Q: What does PET-OMat-S (machine-learned potential) give for a (110) slab of CoAgCu<sub>4</sub> [P4mm, No. 99] (film thickness 3.7 Å)?
A: The surface energy is 1.44 J/m2.

Task: estimate the DFT-r2SCAN result for a (010) slab of Ti<sub>3</sub>Mo<sub>5</sub> [C2/m, No. 12] (film thickness 6.7 Å).
Answer: surface energy 2.60 J/m2

Q: What does PET-OMAD-S (machine-learned potential) give for Rh<sub>8</sub>Al [I4/mmm, No. 139]?
A: The bulk modulus is 253 GPa.

Q: What does DFT-PBEsol give for Ti6NbMoCo4 [I4/mmm]?
A: The formation energy is -0.28 eV/atom.